Simulation summary

Compound & Symmetry & Functional & Remark & Maximum zone-center phonon frequency (no LO-TO splitting) [1/cm] \\
\hline
tetragonal HfTiNbPb & P4mm, No. 99 & N12 & without LO-TO splitting & 254 \\